Q: What does r2SCAN give for IrRh3Ge4 (Pm, No. 6)?
A: The DOS(EF) is 0.46 per eV per atom.

Q: What does HSE06 give for ThPbTl2S4 (P2/m, No. 10)?
A: The calculated VBM–CBM gap is 1.8 eV.

Task: estimate the HSE06 result for InZnF6 (R-3, No. 148).
Answer: max. abs. magnetic moment per Zn atom (within atomic spheres) 0.32 Bohr magnetons and max. abs. magnetic moment per F atom (within atomic spheres) 0.17 Bohr magnetons

Task: estimate the r2SCAN result for Y2NiSn2 (C2/m).
Answer: elastic tensor component C44 49.2 GPa, elastic tensor component C55 42.2 GPa, elastic tensor component C66 43.7 GPa, elastic tensor component C15 -0.2 GPa, elastic tensor component C25 6.7 GPa and elastic tensor component C35 1.1 GPa

Task: estimate the r2SCAN result for ZnEuB5O10 (P21/c, No. 14).
Answer: distance to the convex hull 0.0 meV atom⁻¹, E_coh per atom 6.33 eV atom⁻¹ and density 4.64 g/cm3

Task: estimate the r2SCAN+U result for V5Li3O10 (P-1, No. 2).
Answer: average volume per atom 10 A^3/atom

Task: estimate the r2SCAN result for Sc2CuTlS4 (Cmcm, No. 63).
Answer: formation energy -1.5 eV atom⁻¹

Q: What does r2SCAN give for Nb4W3 (R-3m)?
A: The rigidity modulus is 57.9 GPa, the elastic modulus (E) is 160 GPa, the Poisson coefficient is 0.39, the density is 13 g/cm3, the inverse volume compressibility is 233 GPa and the universal anisotropy index A^U is 0.90.